Computed values

Ac1 La1 Se1 Te3 Tl2 in P1 by PET-OMat-S (machine-learned potential) → shear modulus (Hill average) 14.69 GPa, Young's modulus (Hill average) 36.87 GPa, highest zone-centre vibration of the computed cell 130.3 cm⁻¹, energy relative to the Pm order -2.914 meV/atom, Poisson's ratio (Hill average) 0.255, longitudinal speed of sound in a polycrystal 2.590 km/s